DFT results

Within DFT (r2SCAN), CuMo4Ti (space group F-43m) is found to have a formation energy from the elements of 0.41 eV atom⁻¹.
Within MS1, SrSO (space group Imm2) is found to have a formation energy from the elements of -1.88 eV atom⁻¹.
ordered Ta0.5Nb0.5W3 (space group P4/mmm) was studied in hybrid DFT (HSE06), where its formation energy from the elements equals -0.08 eV atom⁻¹.
Ta2LuYN4O2 (space group Fmm2) was studied in DFT (r2SCAN), where its formation energy from the elements equals -2.12 eV atom⁻¹.
Within SCAN, CuSi (space group P6_3/mmc) (remark: doubtful: it includes the strain energy of another functional's geometry) is found to have a formation energy from the elements of 0.43 eV atom⁻¹.
Within mBEEF, In5N2P2Sb (space group I-4m2) (remark: doubtful: it includes the strain energy of another functional's geometry) is found to have a formation energy from the elements of 0.05 eV atom⁻¹.
Within AM05, ordered GeS0.5Se0.5 (space group P4/mmm) is found to have a formation energy from the elements of -0.18 eV atom⁻¹.
WCr6Si (space group Pm-3) was studied in r²SCAN+rVV10, where its formation energy from the elements equals 0.17 eV atom⁻¹.
ordered In0.5Ga0.5P0.25As0.75 (space group Cc) (P1 order with 58% unlike pairs) was studied in DFT (PBEsol), where its formation energy from the elements equals -0.24 eV atom⁻¹.
Within LAK, GaPd2Pt (space group P4/mmm) is found to have a formation energy from the elements of -0.41 eV atom⁻¹.
silver bismuth telluride (AgBiTe2) (space group R-3m) (started as R-3m) was studied in hybrid DFT (HSE06) (remark: doubtful: it includes the strain energy of another functional's geometry), where its formation energy from the elements equals -0.20 eV atom⁻¹.
Al3CoSc3Ge2 (space group P-62m) was studied in DFT (LDA) (remark: doubtful: it includes the strain energy of another functional's geometry), where its formation energy from the elements equals -0.81 eV atom⁻¹.